Simulation summary

- ZrSe₂, freestanding sheet: HSE electron affinity (EA) 4.99 eV